When a surface Ga atom (bonded to 3 O, and to N of the adsorbate; 1.2 Å below the adsorbate-free surface's top heavy atom) beside the adsorbed product of the step O-Zr(NEtMe)3* + H2O → O-Zr(NEtMe)2(OH)* + HNEtMe (earlier: Zr(NEtMe)4 binds at O-H and loses NEtMe as HNEtMe) on amorphous InGaZnO4 with 6.9 OH per nm² (coverage 0.86 per nm²) is calculated with r2SCAN on r2SCAN+rVV10 geometries (remark: one small patch, and a learned potential made the glass; the surface is metastable, as it has a lower form; the product may have lower forms), the ground-state Bader charge of Ga is 1.81 e and the q_Bader(Ga) with the core hole (hole charge included) is 2.17 e.
When C on O's site in beta-Ga2O3 (space group C2/m) (charge 0, on the O site with 3 Ga at 1.84 to 1.94 Å) is calculated with r²SCAN, the Bader atomic charge at a single Ga site (distance to defect centre: 3.1 Å) is 1.97 e and the mean Bader charge on 4 O atoms at 3.1 Å from the defect centre is -1.30 e.